Computed values

formula; space group; theory; result
Cd2HgZnTe4; P-4m2, #115; Stillinger-Weber (force field); "elastic modulus C44 20.60 GPa; ν (Hill average) 0.321; polycrystalline longitudinal sound velocity 3.292 km/s; polycrystalline transverse sound velocity 1.691 km/s; ΘD (elastic) 176.8 K"
Ir2GeSb; Pmc21; SOGGA11; near-Fermi-level density of states (DOS, window half-width ≈ 0.2 eV) 0.165 states/eV per atom
La3Au3Sb2AsH3; R3, #146; r2SCAN meta-GGA; conduction-band effective mass 0.68 m0
InGa6As7; I-4m2; GW (G0W0@r2SCAN); calculated lowest direct bandgap 1.246 eV